First-principles data

| Formula | Space group | Method | Long-wavelength birefringence in the independent-particle approximation | Independent-particle refractive index in the long-wavelength limit |
|---|---|---|---|---|
| In1 Rb1 Te2 | I4/mcm | r²SCAN with independent particles and HSE06's gap, at long wavelengths | 0.278 | 2.60 |
| S3 Sb16 Se21 | P-1 | r²SCAN with independent particles and HSE06's gap, at long wavelengths | 0.618 | 4.08 |
| Cu3 Mg1 O14 V4 | P1 | r²SCAN+U with independent particles and r²SCAN+U's gap, at long wavelengths | 0.212 | 2.19 |
| monoclinic wolframite scandium niobate | - | r²SCAN with independent particles and HSE06's gap, at long wavelengths | 0.106 | 2.16 |